{"compound": "Ge₅O₈", "space_group": "P2₁/c", "method": "r2SCAN", "density [g/cm³]": 5.50, "energy above competing phases [meV/atom]": 36, "cohesive energy [eV/atom]": 4.88}